Task: estimate the GGA-PBEsol result for NaCl-type SnP.
Answer: elastic constant C44 32.79 GPa, Poisson's ratio (Hill average) 0.264, longitudinal speed of sound in a polycrystal 4.968 km/s, transverse speed of sound in a polycrystal 2.812 km/s and elastic Debye temperature 337.8 K

Q: What does DFT-LDA give for Pb2ZrTiO6 (Pmm2) (+3% biaxial strain in the (001) plane) (remark: doubtful: the cells may differ in a second way, such as a distortion that only some of them made, so their differences needn't come from the stated change)?
A: The mean electron effective mass is 0.33 electron masses.

Task: estimate the DFT-LDA result for 1T-SnSe2 (P-3m1).
Answer: elastic constant C44 14.23 GPa and Poisson's ratio (Hill average) 0.293

Q: What does WC give for TiRu intermetallic (P-6m2)?
A: The density of states within about 0.2 eV of the Fermi level is 0.974 states/eV per atom and the mean Fermi velocity is 3.810 10⁵ m/s.